amorphous SiO2 surface with an OH density of 4.1 nm⁻², reaction O-H* + O-TiI3* → (O)2TiI2* + HI (later ligand exchange; following O-H* + TiI4 → O-TiI3* + HI; the grafted Ti is bonded to one O and one OH of the surface), slab model with a 1.45 nm² lateral cell by r2SCAN+rVV10 (remark: one patch of a glass that a learned potential made) → q_B(reacting H, TS) 0.56 e, q_B(reacting O, TS) -1.46 e, q_B(reacting Ti, TS) 1.98 e, q_B(reacting I, TS) -0.60 e